Simulation summary

Mo₄Nd₂O₁₅ (P-1) by r²SCAN → ΔHf -2.59 eV/atom
Ni₃Pt₃Sc₂ (Pmmm) by r²SCAN → absolute local spin moment on Ni including SOC 0.46 μ_B, net spin moment μS from a spin-orbit calculation 1.20 μB per formula unit